First-principles data

r²SCAN+rVV10 predicts that the hexagonal GaS(0001)/TiO₂(100) [P4₂/mnm] interface has a work of separation of 0.243 J/m², a shortest distance across of 3.14 Å and an interface dipole of -0.0527 eV.

r²SCAN+rVV10 predicts that P-3m1 TiSe2(0001) on C2/m BaBiO3(001) (remark: this method failed a lab check: work of separation) has a work of separation of 0.440 J/m².